At the r²SCAN level, IrY2O5 (C2/m) shows a formation energy of -2.72 eV per atom.

At the r2SCAN+rVV10 level, MgWMo2Se6 (Cmcm) shows a formation energy of -0.55 eV per atom.

At the r²SCAN level, HP3-silicon disulfide shows a formation energy of -0.74 eV per atom. As measured, SiS2 (Ibam) has a formation enthalpy of -250.6 kJ/mol (298 K).

According to r²SCAN, GaAuSiO5 (C2/m) has a formation energy of -1.75 eV per atom.

According to r²SCAN, Nb2Cu3O6 (P6/mmm) (non-spin-polarized) has a formation energy of -1.84 eV per atom.

At the r²SCAN level, ScBe3AlC3 (R3m) shows a formation energy of -0.40 eV per atom.

According to r²SCAN, NbAgSrO4 (Cmc21) has a formation energy of -2.46 eV per atom.

According to r²SCAN, aluminum molybdate (R-3c) (non-spin-polarized) has a formation energy of -2.46 eV per atom.

According to r²SCAN, Pt2FeTa (I4/mmm) has a formation energy of -0.61 eV per atom.

According to r²SCAN, WTeO6 (Imma) has a formation energy of -1.59 eV per atom.

At the r²SCAN level, ZnCr2Sc (P4/nmm) shows a formation energy of -0.10 eV per atom.

At the r2SCAN+U+rVV10 level, Ti2BiO5 (C2/m) shows a formation energy of -2.66 eV per atom.

At the r2SCAN+U+rVV10 level, Mo2SnO6 (C2/c) shows a formation energy of -1.85 eV per atom.

According to r²SCAN, Mn3TiZrSi (P63mc) has a formation energy of -0.38 eV per atom.

At the r²SCAN level, Ga5ScAs (Pmmm) shows a formation energy of -0.39 eV per atom.

At the r2SCAN+rVV10 level, Au2MgS2 (C222) shows a formation energy of -0.59 eV per atom.

At the r²SCAN level, Li4O (P6/mmm) shows a formation energy of -0.91 eV per atom.

According to r2SCAN+rVV10, ZnCoTiSb2 (R3m) has a formation energy of -0.24 eV per atom.

At the r2SCAN+U level, NiCu3O4 (P-1) shows a formation energy of -0.92 eV per atom.

According to r²SCAN, Mo4C (P4/nmm) has a formation energy of 0.01 eV per atom.

According to r²SCAN, GdIn2O4 (P63cm) has a formation energy of -2.35 eV per atom.

According to r²SCAN, ZrNbWN5 (Pmmn) has a formation energy of -1.07 eV per atom.

According to r2SCAN+U, Tc6Cu4Sr7O21 (P-1) has a formation energy of -2.21 eV per atom.

At the r²SCAN level, Bi2CaSiO6 (C2/c) shows a formation energy of -2.25 eV per atom.

According to r²SCAN, RhInSrO4 (P21/m) has a formation energy of -1.88 eV per atom.

According to PBEsol, B20 manganese monosilicide (P213) has a formation energy of -0.53 eV per atom. When MnSi (P213) is measured, the formation enthalpy is -58.62 kJ/mol.

At the r2SCAN+rVV10 level, BNH3F3 (R3m) shows a formation energy of -1.85 eV per atom. Experiment gives BNH3F3 (Pbca) a formation enthalpy of -1353.9 kJ/mol (single crystal, 298 K).

At the HSE06 level, Al3GaN4 (Pm) shows a formation energy of -1.27 eV per atom.

According to r2SCAN+rVV10, ZrMgSe3 (R-3) has a formation energy of -1.47 eV per atom.

At the r2SCAN+rVV10 level, Ga6CdGeAs8 (Imm2) shows a formation energy of -0.32 eV per atom.

According to r2SCAN+U, GaCo2F7 (P21/c) has a formation energy of -2.56 eV per atom.

According to r2SCAN+rVV10, RhNb2O7 (C2/c) has a formation energy of -2.30 eV per atom.